When CaMgFe4O8 in Pmn2_1 is calculated with r²SCAN, the net spin moment is 0.0 μB/atom.
When FeCo3 in P4/mmm (under biaxial strain of +2% in the (001) plane) is calculated with MACE-MPA-0 (machine-learned potential) (remark: doubtful: it relaxed to a cell whose proportions differ from the given one's by over 8%), the E_strain is 1.621 meV atom⁻¹ and the direction-averaged in-plane stress σ_ip (positive for tension) is 0.876 GPa.
When HfSn2SiO8 in Pmmm (under biaxial strain of -1% in the (001) plane) is calculated with r²SCAN, the directional harmonic mean hole mass ⟨1/m_h*⟩⁻¹ is 2.065 mₑ, the E_strain is 4.977 meV atom⁻¹ and the direction-averaged in-plane stress σ_ip (positive for tension) is -6.775 GPa.
When Ta2PbSiGe4 in P-42m (under biaxial strain of +1% in the (001) plane) is calculated with PBE, the volume per atom is 27 A^3/atom.
We ran CHGNet 0.3.0 (machine-learned potential) on cubic AgTaO3 (under biaxial strain of -2% in the (001) plane) and found that its E_strain is 14.18 meV atom⁻¹ and its direction-averaged in-plane stress σ_ip (positive for tension) is -9.710 GPa.
When In2Al4N5Sb in P3m1 (under 3 GPa) is calculated with LDA, the density of electronic states g(E) within roughly 0.4 eV on either side of the Fermi level is 0.114 states/eV per atom.
When Mn2RhPd in P4/mmm is calculated with revPBE (remark: not the ground state), the density of electronic states g(E) within roughly 0.2 eV on either side of the Fermi level is 0.540 states/eV per atom, the ⟨v_F⟩ is 3.780 10⁵ m/s, the spin polarization around the Fermi energy is 44.31 % and the highest spin moment of any atom is 3.802 Bohr magnetons.
When ScPb2BiO6 in Amm2 is calculated with vdW-DF, the volume per atom is 16 A^3/atom.